Calculated properties

Formula	System	Theory	Remark	Result
gas-phase dissociation Mo(SiMe3)F5⁻ (in loosely held pieces) → MoF5 + SiMe3⁻	-	ωB97M-V//ωB97X-D3(BJ)	not checked against measurements; spin-contaminated; lacks the spin-orbit correction	energy of dissociation at 0 K 4.53 eV
amorphous InGaZnO4 with 6.9×10¹⁴ OH/cm²	reaction [C6H6N]* + HfCl4 → Cl* + [C6H6N]HfCl3 at a full inhibitor layer of aniline (bound by aniline + OH* → C6H6N* + H2O; 4.3 per nm²), 1.16 nm² cell	r2SCAN+rVV10	not checked against measurements; one patch of a glass that a learned potential made; the slab has a lower form	apparent barrier (transition state vs. separated reactants) 0.62 eV; E_TS − E_IS, with the adsorbed state as initial state (IS) 1.18 eV; reaction energy from the separated reactants to the adsorbed products 0.29 eV; energy of the separated products relative to the separated reactants 0.32 eV
Ru(0001) with O preadsorbed in 25% of the hcp hollows (2×2) after an uptake of 11.9 × 10¹⁴ F atoms/cm²	removal of one surface atom as RuOF4(g), 1.01 nm² cell	r2SCAN+rVV10	not checked against measurements; a rebuilt layer, which a real surface needn't reach; an upper bound	E_rem, lowest value among the sites found, any ligands sourced from the surface 3.18 eV
Li+Ti co-substituted rocksalt AlN (cation-site fractions: 4.17% Li, 8.33% Ti)	stress-free, one quasi-random Al42Ti4Li2N48 cell	r2SCAN+rVV10	not checked against measurements	a-axis lattice parameter 4.062 Å
pyrrole adsorbed on hydroxylated monoclinic HfO2(-111), with 2.3 terminal OH and 2.3 bridging OH per nm²	coverage 0.76 per nm², intact	RPBE-D3//r2SCAN+rVV10	not checked against measurements	energy of adsorption, negative when adsorption is favorable -0.92 eV
the gas-phase dissociative ionization e⁻ + Te(OMe)2 → Te(OMe)⁺ + OCH3 + 2 e⁻	-	CCSD(T)//ωB97X-D3(BJ)	not checked against measurements	thermochemical threshold at 0 K 10.76 eV
dissociation of adsorbed SiH2Cl into adsorbed SiHCl and H on W(110)	-	optB88-vdW//rev-vdW-DF2	the same calculation in rev-vdW-DF2 missed its lab check	forward activation barrier from the adsorbed reactant 0.04 eV
bare monoclinic WO3(001)	ordered monolayer of the phosphonic acid C12H11O3P (R-PO(OH)2 → RPO3H* + H*, R = biphenyl-4-yl, H* on a surface anion), 3.69 molecules per nm², 2 per cell	BEEF-vdW on rev-vdW-DF2 geometries	not checked against measurements; protons moved, so the layer isn't quite the equation's product	grafting energy per molecule from the vapour onto the ungrafted surface (favourable when negative) -1.85 eV